{"compound": "Cu2MgO4", "space_group": "I41/a", "system": "nitrogen at the oxygen position", "method": "HSE06", "trap level E_t − E_v (0/+) [eV]": 0.88, "trap depth E_c − E_t (0/+) [eV]": 1.23}